ordered CoGa$_{0.5}$Al$_{0.5}$ (space group No. 123) ((110) plane strained biaxially by +2%) was studied in DFT-PBE, where its lowest ω$_{opt}$(Γ) (< 0 if imaginary) equals 159.2 cm-1.
Within PET-OMAD-S (machine-learned potential), Al$_2$BInP$_4$ (space group No. 156) (+1.5% uniaxial deformation along [0001], cell otherwise fixed) is found to have a lowest ω$_{opt}$(Γ) (< 0 if imaginary) of 53.66 cm-1.
GeN$_4$Si$_2$Sn (space group No. 82) was studied in MACE-MPA-0 (machine-learned potential) (remark: doubtful: it relaxed to a cell whose proportions differ from the given one's by over 8%), where its lowest ω$_{opt}$(Γ) (< 0 if imaginary) equals -179.8 cm-1.
Within PBEsol+D4, a 2D sheet of GaHO$_2$ is found to have a lowest ω$_{opt}$(Γ) (< 0 if imaginary) of 69.37 cm-1.
Within MACE-MPA-0+D3(BJ) (machine-learned potential), PbTiO2Se (space group P4/mmm) is found to have a lowest ω$_{opt}$(Γ) (< 0 if imaginary) of -317.4 cm-1.
Within DFT-PBE, MoTa$_2$ (space group No. 164) is found to have a lowest ω$_{opt}$(Γ) (< 0 if imaginary) of 120.7 cm-1.
Ag$_2$Hg (space group No. 191) (in the Ag$_2$Bi lattice) was studied in PBE+D3(BJ), where its lowest ω$_{opt}$(Γ) (< 0 if imaginary) equals -48.80 cm-1.
Within DFT-PBEsol, monoclinic ClKO$_3$ (space group No. 11) is found to have a lowest ω$_{opt}$(Γ) (< 0 if imaginary) of 52.81 cm-1, a ⟨ε$_∞$⟩ of 2.314 and a static refractive index n(0) averaged over directions of 1.521. Experimentally, ClKO3 (P21/m) has a refractive index of 1.409 (monoclinic, at 589 nm, lower of two listed indices).
Cd6Se5Te (space group R3) was studied in MACE-MPA-0 (machine-learned potential), where its lowest ω$_{opt}$(Γ) (< 0 if imaginary) equals 34.46 cm-1.
Al$_3$AsNP (space group No. 44) was studied in PET-OMAD-S (machine-learned potential), where its lowest ω$_{opt}$(Γ) (< 0 if imaginary) equals 98.73 cm-1.
A 2D sheet of carbon (C) (uniaxially strained in-plane by +1%, normal to a shortest lattice vector) was studied in revPBE, where its lowest ω$_{opt}$(Γ) (< 0 if imaginary) equals 861.5 cm-1.
ZnTe (space group F-43m) (+2% biaxial strain in the (001) plane) was studied in DFT-PBEsol, where its lowest ω$_{opt}$(Γ) (< 0 if imaginary) equals 179.5 cm-1.
Within GFN1-xTB (tight binding), HfN$_8$Si$_5$ (space group No. 216) is found to have a lowest ω$_{opt}$(Γ) (< 0 if imaginary) of 148.0 cm-1.
Within DFT-PBE, N$_2$OSiTi (space group No. 4) is found to have a lowest ω$_{opt}$(Γ) (< 0 if imaginary) of 149.0 cm-1, a ⟨ε$_∞$⟩ of 4.806 and a static refractive index n(0) averaged over directions of 2.192.
Within MACE-MPA-0 (machine-learned potential), AlAsGa$_2$P$_4$ (space group No. 115) is found to have a lowest ω$_{opt}$(Γ) (< 0 if imaginary) of -38.18 cm-1.
Within PBE+D3(BJ), zirconium silicon telluride (ZrSiTe) (space group No. 129) is found to have a lowest ω$_{opt}$(Γ) (< 0 if imaginary) of 88.90 cm-1.
Within PBE+D3(BJ), γ-gallium selenide (space group No. 160) is found to have a lowest ω$_{opt}$(Γ) (< 0 if imaginary) of 55.09 cm-1.
Within DFT-PBE, GeSi3 (space group P2/m) (-1% uniaxial strain along [100]) is found to have a lowest ω$_{opt}$(Γ) (< 0 if imaginary) of 75.42 cm-1.
A 2D sheet of boron arsenide (BAs) was studied in DFT-PBEsol, where its lowest ω$_{opt}$(Γ) (< 0 if imaginary) equals 195.2 cm-1.
Within PET-OMAD-S (machine-learned potential), Cd$_2$Pb$_6$S$_3$Se$_5$ (space group No. 6) is found to have a lowest ω$_{opt}$(Γ) (< 0 if imaginary) of 25.94 cm-1.
Within DFT-PBEsol, BrCsIK (space group No. 99) ((100) plane strained biaxially by -2%) is found to have a lowest ω$_{opt}$(Γ) (< 0 if imaginary) of 20.79 cm-1, a ⟨ε$_∞$⟩ of 2.770 and a static refractive index n(0) averaged over directions of 1.664.
Within DFT-PBE, Al$_3$La$_2$O$_9$Sc (space group No. 65) is found to have a lowest ω$_{opt}$(Γ) (< 0 if imaginary) of -227.2 cm-1.
PbMg2SSe2 (space group P-3m1) was studied in PET-OMAD-S (machine-learned potential), where its lowest ω$_{opt}$(Γ) (< 0 if imaginary) equals 67.79 cm-1.
Within PET-MAD-S 1.6 (machine-learned potential), Si5Ge3 (space group P-43m) (at 2 GPa) is found to have a lowest ω$_{opt}$(Γ) (< 0 if imaginary) of 108.8 cm-1.
Pt$_3$W (space group No. 139) ((001) plane strained biaxially by -0.75%) was studied in EAM (force field), where its lowest ω$_{opt}$(Γ) (< 0 if imaginary) equals 85.44 cm-1.
Within PET-MAD-S 1.6 (machine-learned potential), wurtzite GaSb (space group P63mc) (+2.25% shear strain between [1-100] and [11-20]) is found to have a lowest ω$_{opt}$(Γ) (< 0 if imaginary) of 49.81 cm-1.
Within DFT (LDA), AlInO$_3$ (space group No. 160) is found to have a lowest ω$_{opt}$(Γ) (< 0 if imaginary) of 186.4 cm-1.
Co3Cu (space group Cmmm) was studied in PET-OMat-S (machine-learned potential), where its lowest ω$_{opt}$(Γ) (< 0 if imaginary) equals 97.26 cm-1.
Within DFT-PBEsol, ordered Mg$_{0.5}$Zn$_{0.5}$O (space group No. 156) ((0001) plane strained biaxially by +2%) is found to have a lowest ω$_{opt}$(Γ) (< 0 if imaginary) of 138.0 cm-1, a ⟨ε$_∞$⟩ of 3.863 and a static refractive index n(0) averaged over directions of 1.965.
Within DFT-r2SCAN, CaC2-type lanthanum dicarbide is found to have a lowest ω$_{opt}$(Γ) (< 0 if imaginary) of 281.9 cm-1.
Within DFT-PBEsol, As$_2$Mg$_4$S (space group No. 187) is found to have a lowest ω$_{opt}$(Γ) (< 0 if imaginary) of 28.17 cm-1.
Within GFN1-xTB (tight binding), AlAs$_3$Ga$_2$ (space group No. 44) ((001) plane strained biaxially by -2%) is found to have a lowest ω$_{opt}$(Γ) (< 0 if imaginary) of 56.67 cm-1.